DFT results

[HSE06+D3] YSI in Pmmn, two-dimensional crystal, 1 layer: electron affinity (EA) = 3.5 eV